First-principles data

With r2SCAN on r2SCAN+rVV10 geometries, we obtain for an O atom (in C11H10Co2O5; bonded to C, and to Hf of the surface; one of 2 alike) of the adsorbed product of the step CCTBA → CO* + C11H10Co2O5* (CCTBA dissociates at its Co-C bond) on clean m-HfO2(-111) (surface concentration Γ = 0.76 nm⁻²) (remark: the product may have lower forms; less sure, as electrons probably drifted into a level that the hole pulls down) a Q_Bader of O (final state, incl. core-hole charge) of -0.76 e and an increase in the adsorbate's Bader electron population with the core hole (an overestimate of the charge transfer) of 0.14. With r2SCAN on r2SCAN+rVV10 geometries, we obtain for a surface O atom (bonded to 2 La, and to Ta of the adsorbate; 0.2 Å below the adsorbate-free surface's top heavy atom) beside the adsorbed product of the step O-Ta(NtBu)(NEt2)2* + H2O → O-Ta(NtBu)(NEt2)(OH)* + HNEt2 (earlier: Ta(NtBu)(NEt2)3 binds at O-H and loses NEt2 as HNEt2) on hydroxylated hexagonal La2O3(0001) surface at a coverage of 10.0 OH nm⁻² (surface concentration Γ = 0.83 nm⁻²) (remark: one of several forms of this termination; the surface is metastable, as it has a lower form; the product may have lower forms; a little less sure, as it converged slowly) a Q_Bader of O (final state, incl. core-hole charge) of -0.78 e.